Simulation summary

Task: estimate the PBEsol ΔSCF on r2SCAN geometries result for an O atom (bonded to 2 Si at 1.59 to 1.64 Å with an angle of 143°; 3.4 Å into the amorphous SiO2 from the electrode's outer plane) in a stack of amorphous HfO2/amorphous SiO2 stack sandwiched between TiN(001) electrodes with 1.7 additional oxygen atoms/nm² (remark: atoms' shifts narrowly missed their lab check; one small model of the interface; the oxide's binding energies are probably too high).
Answer: core-level O 1s binding energy (from the Fermi level, calibrated to one measured line) 532.44 eV

Q: What does HSE06 at r2SCAN's lattice give for Al replacing Si neighboring an interstitial H atom in β-trisilicon tetranitride (C1-symmetric defect with net charge 0)?
A: The bond length H-N (at the defect) is 1.056 Å and the distance H···N (to the nearest acceptor that the defect's H faces) is 1.677 Å.

Q: What does rev-vdW-DF2//r2SCAN+rVV10 give for an inhibitor layer of ethanol (bound by EtOH → C2H5O* + ½ H2) on bare (0001) face of ruthenium (supercell area of 1.57 nm²) (remark: r2SCAN+rVV10 missed its lab check on layers' densities and losses)?
A: The reaction energy per added molecule (from 4.4 to 5.1 per nm²) is -0.30 eV, the reaction energy per added molecule (from 5.1 to 5.7 per nm²) is -0.33 eV and the reaction energy per added molecule (from 5.7 to 6.3 per nm²) is -0.11 eV.

Q: What does DFT-r2SCAN give for an In atom (bonded to 5 O at 2.06 to 2.24 Å) in amorphous In-Ga-Zn oxide (In:Ga:Zn = 4:2:3) (defect-free, quenched sample 2) (remark: such values missed their lab check, which had only other elements; a learned potential made the glass)?
A: The quadrupole coupling C_Q of ¹¹⁵In is 241 MHz and the field-gradient asymmetry η is 0.36.

Q: What does RPBE//rev-vdW-DF2 give for an adlayer of CH3C on N-terminated ε-TaN(10-11) (1.12 nm² cell) (remark: not checked against measurements; the surface itself rearranges; a forced packing, past saturation)?
A: The mean formation energy per adsorbate (11.6 per nm², against CH4(g) and H2(g)) is 3.51 eV.

Task: estimate the DFT-HSE06 result for interstitial O2 in a-InGaZnO with In:Ga:Zn = 3:2:1 (located by a void, where at net charge 0 it sits as triplet molecular O2, one end forming a 2.36 Å Zn–O bond and the other O free of metal bonds, electron chemical potential at the CBM, referred to gaseous O2) (remark: a learned potential made the glass; not checked against measurements, and a related check on crystals missed; without dispersion; one site in one model).
Answer: formation energy (charge 0) 1.31 eV, formation energy (charge -1) 0.73 eV and formation energy (charge -2) 0.23 eV

Q: What does RPBE on rescaled rev-vdW-DF2 geometries give for outdiffusion of nitrogen at the NiSi2(111) surface with Si termination (N coverage 2.0 nm⁻², lowest-energy subsurface site (depth ≤ 2.58 Å) → lowest-energy adsorption site) (remark: not checked against measurements; a whole plane shifted sideways, so it may depend on the slab's size)?
A: The overall barrier (without zero-point energy) is 0.75 eV.

Task: estimate the HISS result for V_O in a-InGaZnO4 (realization no. 7 of the 168-atom cell) (remark: a learned potential made the glass; not checked against measurements).
Answer: transition level below conduction band (+2/0, between each charge's most stable site) 0.00 eV